wurtzite GaN (P63mc, hexagonal), fluorine–manganese defect pair (F_i–Mn_Ga), charge +1, spin 1, about Cs symmetry, nucleus: Ga with 4 N at 1.93 to 2.01 Å, 3.24 Å from the atom with the most spin, mean of 2 alike
functional: PBEsol on HSE06 geometries
remark: may be spin-contaminated
quadrupole coupling eQVzz/h of ⁶⁹Ga: 17.7 MHz
net spin on the atom (in its Voronoi cell): 0.010 electrons

β-Ga2O3, nitrogen–magnesium defect pair (N_O–Mg_Ga), charge +3, spin 1/2, on the O site with 3 Ga at a mean 1.91 Å and the Ga site with 6 O at a mean 2.00 Å, about C1 symmetry, nucleus: Ga with 4 O at 1.77 to 1.98 Å, 2.58 Å from the atom with the most spin
functional: HSE06
quadrupole coupling eQVzz/h of ⁶⁹Ga: 52.7 MHz
field-gradient asymmetry η: 0.36
net spin on the atom (in its Voronoi cell): 0.014 electrons
net s spin on the atom (in its PAW sphere): 0.004 electrons
net p spin on the atom (in its PAW sphere): 0.008 electrons
net d spin on the atom (in its PAW sphere): 0.004 electrons